Computed values

We ran r²SCAN+rVV10 shifted to the HSE06 gap on Tl2TbDySe4 (P2/m, No. 10) and found that its zero-frequency electronic refractive index is 2.73, its ε∞ is 7.46, its n at 589 nm is 2.98, its long-wavelength birefringence is 0.090, its birefringence Δn at 589 nm is 0.116 and its energy at which direct absorption first reaches 1 per micrometre is 2.87 eV.